Sr2CrNbO6 (C2/m), spins alternating (010) planes / DFT (PBEsol) / volume 12 Å³/atom
V3TeSe (No. 63) / rev-vdW-DF2 / volume 18 Å³/atom
In3AlP3As (P3m1) / r2SCAN meta-GGA / volume 25 Å³/atom
CoGaAl2 (No. 63), biaxial ε∥ = -1%, (010) plane / r2SCAN+rVV10 / volume 14 Å³/atom